We ran r²SCAN on HSE06 geometries on Te on O's site in monoclinic ZrO2 [P21/c] (charge -1, spin 1/2, on the O site with 3 Zr at a mean 2.09 Å, about C1 symmetry, nucleus: Zr with 6 O at 2.11 to 2.26 Å and 1 Te at 2.60 Å, with the most spin) (remark: hardly checked against measurements for such a metal; much of the isotropic part may be the PAW potential's error; the isotropic part is numerically unsure by about 3 MHz; the orbital term is left out, and may be large; the isotropic part lacks core polarization; in a test radical the isotropic part was over 25% off the all-electron value) and found that its isotropic ⁹¹Zr HFCC is 45.0 MHz.